Compound & Space group & System & Theory & Density [g cm⁻³] & Average nearest-neighbor distance [Å] & Minimum first-shell coordination distance d_min of Fe [Å] & Distance from iron to the furthest atom in its first coordination sphere [Å] & expt. \\
\hline
Fe & Fm-3m & +3% biaxial strain in the (110) plane & GGA-PBEsol & 8.923 & 2.390 & 2.390 & 2.480 & unstrained Fe (bc cubic, Im-3m): density 7.86 g/cm³ (293 K) \\